Simulation summary

We ran DFT-PBE on FePt2Ni in P4/mmm (-1.2% uniaxial strain along [001]) and found that its density of states within about 0.2 eV of the Fermi energy is 1.132 states/eV per atom, its average Fermi velocity is 3.413 10⁵ m/s, its spin polarisation near the Fermi level is -44.55 %, its highest spin magnetic moment among all atomic sites is 2.957 μB, its elastic strain energy is 1.236 meV/atom and its uniaxial stress (+ tensile, − compressive) is -2.215 GPa. When NbSe5Ta in I4mm is calculated with DFT (LDA), the density of states within about 0.2 eV of the Fermi energy is 0.527 states/eV per atom.